## InAlPSb (Cc)
PBEsol+D3(BJ) results
m_h* (harmonic average over directions): 0.146 m_e

## K2CdSnS4 (I-4)
DFT (PBEsol) results
m_h* (harmonic average over directions): 0.786 m_e

## Cu4MoW3O14 (P1)
DFT (r2SCAN) results
remark: doubtful
m_h* (harmonic average over directions): 2.081 m_e

## NiO2 (P6_3mc), free-standing 2D crystal, 3 layers
optPBE-vdW results
m_h* (harmonic average over directions): 3.040 m_e

## Ge8SnSi (Cm)
DFT (r2SCAN) results
m_h* (harmonic average over directions): 0.048 m_e
energy relative to the composition-weighted average of Ge4Si and Ge4Sn in their C2/m forms: 11.04 meV atom⁻¹

## CuBi3O6 (P2/m)
vdW-DF2 results
remark: doubtful
m_h* (harmonic average over directions): 2.388 m_e

## Y2CI2 (P-3m1), free-standing 2D crystal, 1 layer
optB88-vdW results
m_h* (harmonic average over directions): 0.348 m_e

## LiLuNiGe (F-43m)
HLE16 results
remark: doubtful: the gap is so narrow that the bands may be inverted
m_h* (harmonic average over directions): 0.206 m_e

## HgPF6Br (P1), free-standing 2D crystal, 2 layers
HSE06+D3 results
remark: doubtful
m_h* (harmonic average over directions): 5.160 m_e

## Hf2MoWO10 (Pm)
DFT (PBEsol) results
remark: doubtful
m_h* (harmonic average over directions): 2.569 m_e

## NaMg2AlS4 (I-42m)
DFT (r2SCAN) results
remark: doubtful
m_h* (harmonic average over directions): 1.897 m_e

## CsRbO (R3m)
DFT (r2SCAN) results
remark: doubtful: it relaxed to a cell whose proportions differ from the given one's by over 8%
m_h* (harmonic average over directions): 4.686 m_e
shear modulus (VRH average): 5.04 GPa
polycrystalline Young's modulus (Hill): 12.81 GPa
elastic stiffness constant C11: 25.77 GPa
elastic stiffness constant C12: 8.57 GPa

## Hg2ZnS3 (Cmc21)
DFT (PBEsol) results
remark: doubtful: the gap is so narrow that the bands may be inverted
m_h* (harmonic average over directions): 0.106 m_e

## BeZnS2 (Pna21)
DFT-LDA results
m_h* (harmonic average over directions): 0.552 m_e

## BaPbCl4 (P4/mmm)
DFT (r2SCAN) results
m_h* (harmonic average over directions): 1.506 m_e

## Rb2NiSb2 (Cmcm)
DFT (r2SCAN) results
remark: doubtful
m_h* (harmonic average over directions): 4.090 m_e

## KLiCu2Br4 (I222)
DFT (PBEsol) results
m_h* (harmonic average over directions): 0.998 m_e
shear modulus (VRH average): 5.60 GPa
polycrystalline Young's modulus (Hill): 14.59 GPa
ν (Hill average): 0.303
longitudinal sound velocity v_l (polycrystalline): 2.279 km s⁻¹

## SrTiF6 (R-3m)
DFT (r2SCAN) results
m_h* (harmonic average over directions): 2.826 m_e

## Rb4Al3InBi4H4 (P3m1)
PBEsol+D3(BJ) results
m_h* (harmonic average over directions): 0.068 m_e

## Cs2Li2CdHgSe4 (C222)
HSE12s results
m_h* (harmonic average over directions): 0.543 m_e

## Na2AlScTeSe3 (C2/m)
DFT (PBEsol) results
m_h* (harmonic average over directions): 0.318 m_e
energy relative to the composition-weighted average of Na2AlScTe4 and Na2AlScSe4 in their P2/m forms: 24.99 meV atom⁻¹

## BaInAgSSe2 (Cmcm)
MS0 results
m_h* (harmonic average over directions): 0.911 m_e

## Sc4Te5Se (C2)
AM05 results
m_h* (harmonic average over directions): 0.183 m_e

## RbNa2H3 (Immm)
SOGGA results
m_h* (harmonic average over directions): 1.710 m_e

## Ca2SnSiO6 (C2/m)
r2SCAN+D3(BJ)-ATM results
m_h* (harmonic average over directions): 2.076 m_e
highest phonon frequency at q = 0 for the cell used in the calculation: 767.1 1/cm

## ZrSSe (Pmn2_1), free-standing 2D crystal, 1 layer
r2SCAN+D3(BJ) results
m_h* (harmonic average over directions): 0.235 m_e

## Rb2CaZn2S4 (C2/m)
DFT (PBEsol) results
remark: doubtful
m_h* (harmonic average over directions): 0.944 m_e

## Li2BrI (I-42d)
r2SCAN-L results
m_h* (harmonic average over directions): 1.572 m_e

## CaZnGe2N4 (I-4)
DFT (PBEsol) results
m_h* (harmonic average over directions): 1.718 m_e
shear modulus (VRH average): 55.11 GPa
polycrystalline Young's modulus (Hill): 145.9 GPa
elastic stiffness constant C11: 256.8 GPa
elastic stiffness constant C12: 101.4 GPa
elastic stiffness constant C13: 128.6 GPa

## Be4Si3CN8 (C2)
DFT (r2SCAN) results
m_h* (harmonic average over directions): 0.706 m_e
energy relative to the composition-weighted average of BeCN2 and BeSiN2 in their I-42d forms: 67.12 meV atom⁻¹

## WMo2Se6 (Cm)
r2SCAN+D3(BJ) results
m_h* (harmonic average over directions): 0.859 m_e

## MgPb2HgSe4 (I-42m)
DFT-LDA results
m_h* (harmonic average over directions): 0.570 m_e